Computed values

Formula & Space group & Case & Functional & Result \\
\hline
tetragonal NbNi₉Si₂ & P4/mmm & Ag_Ni center (site 1 of 4), 1 in 36 & DFT (r2SCAN) & lattice constant a 3.585 Å; lattice constant c 10.38 Å; mean distance from the doped site to its 12 nearest neighbours 2.611 Å; change in volume per atom 1.422 % \\
Sr2MgSO6 & Fm-3m & Li substituting for Mg, 1 in 4 & DFT (r2SCAN) & lattice constant a 7.538 Å; mean distance from the doped site to its 6 nearest neighbours 2.120 Å; change in volume per atom 0.376 % \\
hexagonal Ti₂TaB₆ & P6/mmm & C_B center, 1 in 18 & DFT (r2SCAN) & lattice constant a 5.254 Å; lattice constant c 3.257 Å; mean distance from the doped site to its 3 nearest neighbours 1.707 Å; change in volume per atom -0.679 % \\
trigonal Sr₂RuGa₆ & P3̄ & In_Ga center, 1 in 18 & DFT (r2SCAN) & lattice constant a 6.056 Å; lattice constant c 5.856 Å; mean distance from the doped site to its 3 nearest neighbours 2.795 Å; change in volume per atom 1.708 % \\